Calculated properties

When Ra₃Sn₂S₇ (space group P2₁/c) is calculated with r2SCAN+rVV10, the net spin moment is 0.00 μB/atom.
When LaAuSb₂ (space group P4/nmm) is calculated with DFT (PBEsol), the net spin moment is 0.00 μB/atom.
We ran DFT (r2SCAN) on NaNb₃O₈ (sodium triniobate) (space group P2₁/m) and found that its net spin moment is 0.00 μB/atom.
We ran DFT (r2SCAN) on Dy2NiIr (space group P21/m) (remark: 4f moments left out) and found that its net spin moment is 0.00 μB/atom.
We ran r2SCAN+rVV10 on CuRhSnS₄ (space group Imma) and found that its net spin moment is 0.00 μB/atom.
When Ba₂GeTe₂Se₂ (space group P2₁/m) is calculated with r2SCAN+rVV10, the net spin moment is 0.00 μB/atom.
When Gd₃Ir₂In₄ (space group P-6) is calculated with DFT (r2SCAN), the net spin moment is 2.42 μB/atom.
We ran r2SCAN+rVV10 on ZrAuIn (space group F-43m) and found that its net spin moment is 0.00 μB/atom.
When BaWO4 (space group P21/c) is calculated with DFT (r2SCAN), the net spin moment is 0.00 μB/atom.
When Al2S3 (space group R-3m) is calculated with vdW-DF-cx, the net spin moment is 0.00 μB/atom.
We ran r2SCAN+rVV10 on HgIn₄Te₃ (space group P-3m1) and found that its net spin moment is 0.00 μB/atom.
When CaTeO₃ (calcium tellurite) (space group Pmmn) is calculated with HSE06+D3, the net spin moment is 0.00 μB/atom.
We ran r2SCAN+U on CsK₂CrO₄ (space group I-42m) (remark: the magnetic order is undecided) and found that its net spin moment is 0.12 μB/atom.
We ran r2SCAN+rVV10 on CrRh₇Se₃₆Cl₂₄ (space group P1) (remark: the magnetic order is undecided) and found that its net spin moment is 0.04 μB/atom.
We ran DFT (r2SCAN) on SrZn(SO₃)₂ (space group P2₁/c) and found that its net spin moment is 0.00 μB/atom.
We ran r2SCANh on Cu8TlAl27As18Se18 (space group P-4m2) and found that its net spin moment is 0.00 μB/atom.